Computed values

RPBE on rescaled PBEsol geometries predicts that the surface step with line direction [-111] on the (211) plane of tungsten (W) (#229) (unreconstructed, one layer high, from the vicinal (312) surface with terraces 6.7 Å wide) (remark: the same calculation in r2SCAN+rVV10 missed its lab check) has a step formation energy per period of 152 meV and a step formation energy per length of 54.8 meV/Å.